Simulation summary

r2SCAN with spin-orbit coupling gives Sb2Si3S6 [P-1] a band gap with spin-orbit coupling in r2SCAN of 1.23 eV.